Simulation summary

Compound, Case, Method, Remark, Result
Mo(110) with one threefold-site O atom per two top-layer Mo atoms (2×1 periodicity), "surface Mo atom (bonded to 2 O and 10 Mo, and to N of the adsorbate; 1.0 Å below the adsorbate-free surface's top heavy atom) beside the adsorbed product of the step SiMe3(NMe2) → SiMe3* + NMe2*, coverage 0.89 per nm²", r2SCAN+rVV10, the product may have lower forms, smallest bonded Mo–O distance 2.05 angstrom; distance from Mo to its farthest bonded O neighbor 2.09 angstrom; min. Mo-Mo bond distance 2.60 angstrom; maximum Mo–Mo bond length 3.22 angstrom; length of the Mo-N bond to the adsorbed species 2.21 angstrom
polar orthorhombic (Pca21) HfO2 with Y on 6.25% of the cation sites and compensating vacancies on 1.56% of the O sites, "(001) film at 0% biaxial strain, one quasi-random Hf30Y2O63 cell, single domain, axis 1 the long one and 3 along the polarization as counted from fluorite", PBEsol, not checked against measurements, e33 -1.26 C m⁻²; e31 -1.30 C m⁻²; e32 -1.32 C m⁻²; e15 -0.19 C m⁻²; e24 0.65 C m⁻²
"H-terminated Si(100)-(2×1), one H per dimer atom", "etch step (*Si)SiI3 + I(g) → *Si• + SiI4(g) (I• breaking the last Si-Si back bond; once the site has reacted with 2 HI), 1.18 nm² cell", HSE06-D3(BJ)//r2SCAN+rVV10 with a ωB97M-V cluster correction, not checked against measurements; other bonds change too; without the halogen atom's spin-orbit coupling, "net reaction energy including product desorption, relative to the separated reactants -0.46 eV"
H⁺ fragment ion production via e⁻ + Ge2H6 → GeH2(GeH3) + H⁺ + 2e⁻ in the gas phase, -, r2SCAN-D4//ωB97X-D3(BJ), not checked against measurements, reaction threshold energy from thermochemistry at 0 K 16.97 eV